1. (010)-oriented Sb<sub>2</sub>F<sub>7</sub> surface (P2<sub>1</sub>/m, #11), terminated by F over Sb: r²SCAN+rVV10 surface energy γ 0.31 J/m²
2. SrTe<sub>2</sub>F<sub>10</sub> (C2/c, #15): r²SCAN+rVV10 electron affinity (EA) of a single layer 1.83 eV, vertical distance between the top and bottom atoms of a layer 6.50 Å, layer-to-layer distance in the crystal 7.91 Å, nearest atom-pair distance across the interlayer gap 2.82 Å
3. (100)-oriented samarium metal surface (Fm-3m, #225), terminated by Sm over Sm: r2SCAN surface energy γ 0.92 J/m²
4. (001)-oriented intermetallic LaSn<sub>2</sub> surface (Cmmm, #65), terminated by a half-occupied layer of La<sub>2</sub>Sn over 3 Sn: r2SCAN isotropic part of the surface stress tensor (positive for tension) 0.5 N/m